First-principles data

Within HSE, intermetallic Mg4TiPt5 [P4/mmm] (remark: doubtful: it includes the strain energy of another functional's geometry) is found to have a formation energy of -0.99 eV/atom.